Computed values

Pu₂Pt₂In(100) (P4/mbm, tetragonal), 7.6 Å thick
functional: PBEsol
remark: not the ground state
mean density of states in a window of roughly ±0.2 eV centred on EF: 3.371 states/eV per atom
spin polarisation near the Fermi level: 83.87 %
maximum site-projected spin moment: 5.051 Bohr magnetons

PdTl₂(101) (I4/mcm, tetragonal), 4.4 Å thick
functional: SG4
mean density of states in a window of roughly ±0.2 eV centred on EF: 0.436 states/eV per atom

PtCu₃(100) (I4/mmm, tetragonal), 7.4 Å thick
functional: rev-vdW-DF2
mean density of states in a window of roughly ±0.2 eV centred on EF: 0.362 states/eV per atom

Rh₈Pt(110) (I4/mmm, tetragonal), 11.4 Å thick
functional: r²SCAN
mean density of states in a window of roughly ±0.2 eV centred on EF: 1.455 states/eV per atom

TiGa (I41/amd)
functional: PBEsol
mean density of states in a window of roughly ±0.2 eV centred on EF: 0.734 states/eV per atom

La₃Ga₂Ge₄, (001)-oriented slab, ca. 8 Å thick, in the ordered crystal's own setting
functional: PBEsol
mean density of states in a window of roughly ±0.2 eV centred on EF: 0.485 states/eV per atom

Sc₃IrO (R-3c, rhombohedral)
functional: PBEsol
mean density of states in a window of roughly ±0.2 eV centred on EF: 1.019 states/eV per atom
Hill shear modulus: 51.22 GPa
polycrystalline Young's modulus (Hill): 136.4 GPa
c11: 220.5 GPa
c12: 103.8 GPa
c13: 85.65 GPa

ZrIn3, (100) film, about 11 Å thick, with Al for the outermost In
functional: r²SCAN
mean density of states in a window of roughly ±0.2 eV centred on EF: 0.606 states/eV per atom

NiAs-type cobalt(II) sulfide(10-10), 8.6 Å thick
functional: HISS
mean density of states in a window of roughly ±0.2 eV centred on EF: 0.379 states/eV per atom

ZrPt₄Pd(010) (Cmcm, orthorhombic), 5.9 Å thick
functional: r²SCAN+SOC
mean density of states in a window of roughly ±0.2 eV centred on EF: 0.802 states/eV per atom

Pd₂AuZn(110) (Fm-3m, cubic), 11.0 Å thick
functional: r²SCAN
mean density of states in a window of roughly ±0.2 eV centred on EF: 0.245 states/eV per atom

FePtPdNi (I-4m2), (100) surface, 5.7 Å film
functional: HSE06
mean density of states in a window of roughly ±0.2 eV centred on EF: 0.308 states/eV per atom
maximum site-projected spin moment: 3.696 Bohr magnetons

BaPt₂Al₂(100) (P4/nmm, tetragonal), 6.6 Å thick
functional: r²SCAN+SOC
remark: doubtful
mean density of states in a window of roughly ±0.2 eV centred on EF: 0.382 states/eV per atom

HfCoSi(100) (P4/nmm, tetragonal), 9.2 Å thick
functional: BEEF-vdW
mean density of states in a window of roughly ±0.2 eV centred on EF: 0.701 states/eV per atom

Ti₂CrCN₂(001) (Immm, orthorhombic), 13.3 Å thick
functional: PBEsol
mean density of states in a window of roughly ±0.2 eV centred on EF: 0.545 states/eV per atom
spin polarisation near the Fermi level: 25.90 %
maximum site-projected spin moment: 1.716 Bohr magnetons

CaPtAuAl2 (P4/nmm)
functional: HISS+SOC
mean density of states in a window of roughly ±0.2 eV centred on EF: 0.405 states/eV per atom

Ta₂WMn, (100)-oriented slab, film thickness ~9 Å, {110}-oriented with respect to the parent cubic axes, Re in place of the outermost Mn
functional: HSE12s+SOC
mean density of states in a window of roughly ±0.2 eV centred on EF: 0.534 states/eV per atom

PtPd₂Te₃Se₃(11-20) (P3m1, trigonal), 3.9 Å thick
functional: PBEsol
mean density of states in a window of roughly ±0.2 eV centred on EF: 0.443 states/eV per atom

HfRh₂Al₅(100) (I4/mmm, tetragonal), 8.1 Å thick
functional: optPBE-vdW
mean density of states in a window of roughly ±0.2 eV centred on EF: 0.588 states/eV per atom

Cr₂RhN(11-20) (R3m, rhombohedral), 6.7 Å thick
functional: r²SCAN+rVV10
mean density of states in a window of roughly ±0.2 eV centred on EF: 0.792 states/eV per atom
spin polarisation near the Fermi level: 42.01 %
maximum site-projected spin moment: 2.962 Bohr magnetons

BaRu₂Ge₂(010) (Fddd, orthorhombic), 10.5 Å thick
functional: PBEsol
mean density of states in a window of roughly ±0.2 eV centred on EF: 0.714 states/eV per atom

tricopper silicide (P6₃/mmc, hexagonal)
functional: PBEsol+D3(BJ)-ATM
mean density of states in a window of roughly ±0.2 eV centred on EF: 0.262 states/eV per atom

TaPt2 (Cmcm), (001) surface, 11.8 Å film
functional: r²SCAN
mean density of states in a window of roughly ±0.2 eV centred on EF: 0.465 states/eV per atom

Au2SnBi (Pmmn), (001) surface, 7.8 Å film
functional: HSE06
mean density of states in a window of roughly ±0.2 eV centred on EF: 0.286 states/eV per atom